Calculated properties

At the DD-PBE0 level, nitrogen incorporated in place of oxygen in an amorphous oxide of In, Ga and Zn in the atomic ratio 3:2:1 (fourfold-coordinated O site, originally 1.88 Å from Ga, 1.98 Å from Zn, 2.36 and 2.58 Å from two In) (remark: a learned potential made the glass; not checked against measurements, and a related check on crystals missed; a single hole may be bound too weakly; one site in one model) shows a (1+/0) CTL below the CBM of 1.24 eV, a (0/1−) CTL below the CBM of 1.44 eV, a (1+/0) CTL above the VBM of 2.03 eV and a (0/1−) CTL above the VBM of 1.82 eV.
According to r2SCAN+rVV10, polar orthorhombic (Pca21) ZrO2 with Ti on 6.25% of the cation sites ((001) film at -3% biaxial strain, one quasi-random Zr30Ti2O64 cell, uniform polarization reversal through the tetragonal structure) (remark: not checked against measurements) has a polarization switching barrier of 54.8 meV per formula unit, an end-point energy difference of the switching path (final minus initial) at fixed dopant arrangement of 2.6 meV per formula unit and a c-axis spontaneous polarization, half the polarization change on switching of 65.5 μC cm⁻².
According to r2SCAN+rVV10, the reaction GeH4(g) + Cl* → H* + GeH3Cl(g) (exchange with a surface group; the two bonds swap partners) at a surface Si atom on biaxially strained Cl-covered Si(001)-(2×1), ε = +1.5% (periodic surface cell, 2.44 nm²) (remark: not checked against measurements) has a pre-reaction adsorption energy, negative when bound of -0.13 eV, an energy of reaction between isolated reactants and isolated products of 0.26 eV, a reaction energy from separated reactants to adsorbed products, before desorption of 0.17 eV and a desorption energy of the gaseous product of 0.09 eV.
According to binary-encounter-Bethe (BEB) theory on Hartree-Fock orbitals with an ωB97M-V threshold, gaseous InCl3(PMe3) (name: trichloro(trimethylphosphine)indium) (remark: not checked against measurements) has a total electron impact ionisation cross-section at 70 eV of 24.0 Å², a total electron impact ionisation cross-section at 100 eV of 23.2 Å², a total electron impact ionisation cross-section at 200 eV of 18.4 Å², a total electron impact ionisation cross-section at 500 eV of 10.8 Å² and a total electron impact ionisation cross-section at 1000 eV of 6.57 Å².
According to PBEsol, titanium-doped ZrO2 in the polar Pca2_1 phase, Ti on 9.38% of cation sites (fully relaxed, one Zr29Ti3O64 special quasirandom structure (SQS), single-domain, x_1 along the long axis and x_3 along P, with P referenced to fluorite) (remark: not checked against measurements) has an elastic constant C11 of 259 GPa, an elastic constant C22 of 343 GPa, an elastic constant C33 of 338 GPa, an elastic constant C23 of 99 GPa, an elastic constant C13 of 57 GPa and an elastic constant C12 of 87 GPa.
At the a collision-limit estimate on CCSD(T)//PBE0-D3(BJ) level, the gas-phase reaction AsMe2I → AsMe2 + I (remark: not checked against measurements) shows a log10 of an upper bound on the high-pressure rate constant in s⁻¹ at 200 °C of -7.8, a log10 of an upper bound on the high-pressure rate constant in s⁻¹ at 300 °C of -3.6 and a log10 of an upper bound on the high-pressure rate constant in s⁻¹ at 400 °C of -0.7.
According to transition-state theory on ωB97M-V//r2SCAN+rVV10, the reaction O-H* + SiMe3(NMe2) → O-SiMe3* + HNMe2 (SiMe3(NMe2) = (dimethylamino)trimethylsilane) on Si0.5Ge0.5(100), with OH on each dimer's Si and H on its Ge, on alternate sides of the row (10 Pa gas pressure, 1.22 nm² cell) (remark: r2SCAN+rVV10 missed its lab check on sticking probabilities; one random arrangement of the alloy) has a log10(net TOF / s⁻¹) at 150 °C, without competing reactions of 0.6, a log10(net TOF / s⁻¹) at 250 °C, without competing reactions of 0.0, a log10(net TOF / s⁻¹) at 350 °C, without competing reactions of -0.3 and a log10(net TOF / s⁻¹) at 450 °C, without competing reactions of -0.6.
At the transition-state theory on optB88-vdW//r2SCAN+rVV10 level, (cyclopentadienyl)trimethoxohafnium adsorbed on a full inhibitor layer of bis(dimethylamino)dimethylsilane (bound by SiMe2(NMe2)2 + H* → SiC4H12N* + C2H7N; 2.1 per nm²) on amorphous SiO2 with 4.1 OH per nm² (1.45 nm² cell, gas at 10 Pa) (remark: not checked against measurements; one patch of a glass that a learned potential made; the slab has a lower form; with estimated vibrations) shows a log10 θ_eq of the intact molecule at 250 °C, neglecting reactions of -5.3.
According to rev-vdW-DF2//r2SCAN+rVV10, the reaction Mo(MeCp)(CO)2(NO) → O* + C8H7MoNO2* (Mo(MeCp)(CO)2(NO) = dicarbonyl(methylcyclopentadienyl)(nitrosyl)molybdenum) at a full inhibitor layer of aniline (bound by aniline → C6H6N* + ½ H2; 2.0 per nm²), less one molecule per cell, on clean W(110) surface (simulation cell cross-section 1.48 nm²) (remark: not checked against measurements) has an apparent activation energy relative to the separated reactants of -5.05 eV, an activation energy from the adsorbed state of 0.53 eV and an energy of the adsorbed products relative to the separated reactants of -8.32 eV.
At the r2SCAN-D4//ωB97X-D3(BJ) level, the gas-phase ion-pair formation e⁻ + C5Me5 → C10H14⁺ (SMILES C=C1C(C)=C(C)C(C)=C1C) + H⁻ + e⁻ (parent molecule: pentamethylcyclopentadienyl radical) (remark: not checked against measurements) shows a reaction threshold energy from thermochemistry at 0 K of 8.43 eV.
According to r2SCAN-D4//ωB97X-D3(BJ), the gas-phase dissociative electron attachment e⁻ + IrCp(PF3) → IrCp⁻ + PF3 (remark: not checked against measurements; a ground state's spin is unsure) has a reaction threshold energy from thermochemistry at 0 K of 1.87 eV.
According to scalar-relativistic LDA, a single gas-phase pair of neutral Se and Re atoms (lowest-energy electronic solution found, vs. two non-interacting atoms) (remark: not checked against measurements; lacks spin-orbit coupling, which matters here) has a V(r = 1.6 Å) of 7.000 eV, a V(r = 1.8 Å) of -1.132 eV, a V(r = 2 Å) of -4.042 eV and a V(r = 2.2 Å) of -4.550 eV.
According to DD-r2SCAN, beryllium substituting for gallium in wurtzite gallium nitride (space group P6_3mc) (global-minimum configuration found for each charge state) (remark: not checked against measurements) has a relaxation volume of the defect with charge 0 of -3.2 Å³, a slope of the defect formation energy versus biaxial strain in the (001) plane (tensile positive) for charge state 0 of 106 meV/% and a ∂E_form/∂ε for [100] uniaxial loading with free lateral relaxation, tensile strain positive, charge 0 of 36 meV/%.
At the r2SCAN-D4//ωB97X-D3(BJ) level, the gas-phase dissociative electron attachment e⁻ + Mo(O)HCl → MoHCl⁻ + O (remark: not checked against measurements) shows a reaction threshold energy from thermochemistry at 0 K of 4.97 eV.
At the RPBE//rev-vdW-DF2 level, Si3H8(ads) → SiH3SiHSiH3(ads) + H(ads) on Si-terminated RhSi(011) (MnP type, axes b < a < c) (remark: not checked against measurements; an adsorbate has partly split) shows a reaction energy relative to isolated adsorbed species, without coadsorbate interactions of -1.18 eV.
At the PBE0-D3(BJ)//ωB97X-D3(BJ) level, gaseous TiCpH⁻ (quartet, anion of: (cyclopentadienyl)hydridotitanium) (remark: the doublet is spin-contaminated, so the true gap may differ much; a ground state's spin is unsure; more diffuse functions might bind the anion more) shows a ΔE_elec (doublet − quartet) of 0.21 eV.
According to PBE0-D3(BJ)//ωB97X-D3(BJ), the gas-phase ion-pair formation e⁻ + Si(OH)(OMe)3 → Si(OMe)3⁺ + OH⁻ + e⁻ (remark: not checked against measurements) has a reaction threshold energy from thermochemistry at 0 K of 10.23 eV.
At the LAK + Boltzmann transport with a constant mean free path level, La3Ni3Zn (space group Cmcm) (relaxed using the r2SCAN functional, a the shortest axis and c the longest) (remark: not checked against measurements) shows a transverse Lorentz-force magnetoresistance Δρ/ρ (mean over three axes, B × MFP = 100 T nm) of 3.4 %, a transverse Lorentz-force magnetoresistance Δρ/ρ (mean over three axes, B × MFP = 1000 T nm) of 69 %, a longitudinal orbital MR ratio [ρ(B) − ρ(0)]/ρ(0) at Bℓ = 100 T nm, three-axis mean of 1.5 % and a longitudinal orbital MR ratio [ρ(B) − ρ(0)]/ρ(0) at Bℓ = 1000 T nm, three-axis mean of 20 %.
At the r2SCAN+rVV10 level, one NO molecule in hydrogenated amorphous SiC with 42 atomic percent hydrogen (simulated as Si40C44H60) (remark: not checked against measurements; the glass is a bond-switching model; the search can miss sites where the gas takes an electron or reacts; for the intact gas, which may also react with the glass; in some cells the gas is partly an ion, which semilocal DFT favours, or the barrier is only a lower bound for its path, or a lower path may be missing, or what the saddle joins is unconfirmed, or the top is approximate, as no saddle converged) shows an energy barrier for permeation from the gas phase to the highest saddle point on the most favourable path through the glass, median across 5 simulation cells of 1.26 eV, a permeation activation energy E_P including zero-point energy (highest point of the easiest path across the glass, gas-phase reference, 5-cell median) of 1.31 eV, a migration barrier from the lowest-energy site to the highest saddle point on the most favorable path through the glass, median across 5 simulation cells of 1.53 eV and a ZPVE-corrected diffusion energy barrier (top of the easiest percolation path through the glass, lowest-energy site taken as zero, median over 5 cells) of 1.55 eV.
According to HSE06 on r2SCAN geometries, an In atom (bonded to 6 O; to 5 O without the defect; 2.64 Å from the defect) at interstitial H (charge -1; as a hydroxyl; nearest metals Zn at 2.5 Å, Zn at 2.5 Å, Zn at 2.6 Å, In at 2.6 Å and In at 2.6 Å) in amorphous In-Zn oxide (In:Zn = 1:1) (remark: such values missed their lab check, which had only other elements; a learned potential made the glass; metals trap two of the electrons, and in HSE06 such forms are almost never as stable as charge +1; the sign means little, as η is near 1) has a C_Q(¹¹⁵In) of 86 MHz.
At the r2SCAN on HSE06 geometries level, copper substituting for titanium in rutile titanium dioxide (charge -1, spin 1, about D2h symmetry, nucleus: Cu with 6 O at 1.99 Å, part of the defect and with the most spin) (remark: not checked against measurements) shows a ⁶³Cu NQCC (eQV_zz/h) of -14.3 MHz.
At the LDA on rescaled PBEsol geometries level, the step along [001] on the (110) surface of RuAl (space group Pm-3m) (unreconstructed, one layer high) (remark: the same calculation in r2SCAN+rVV10 missed its lab check) shows an isolated-step energy per unit length (extrapolated from terrace widths of 6.3 to 14.7 Å) of -125.9 meV/Å.
At the DD-RSH-CAM level, the tantalum interstitial in o-hafnium oxide (space group Pca2_1) (remark: a lower state may be missing; spin-orbit coupling matters here, and is left out; less sure for a partly filled d or f shell; this method missed its lab check) shows a (4+/3+) CTL above the VBM of 3.89 eV, a (4+/3+) CTL below the CBM of 3.22 eV, a (1+/1−) CTL above the VBM of 5.85 eV and a (1+/1−) CTL below the CBM of 1.26 eV.
At the ωB97M-V//ωB97X-D3(BJ) level, the breakup of the free negative ion HfCl4(OH2)⁻ into HfCl3(OH2) and Cl⁻ fragments (remark: not checked against measurements) shows a dissociation energy (T = 0 K) of 2.51 eV.